First-principles data

* CeCu2Si2 [I4/mmm]: DFT (LDA) density of states within about 0.2 eV of the Fermi level 1.223 states/eV per atom